## BiInCs2 [#73]
HSE results
calculated E_gap: 0.55 eV

## RuZnAg2O4 [#2]
r²SCAN results
E_form: -0.90 eV/atom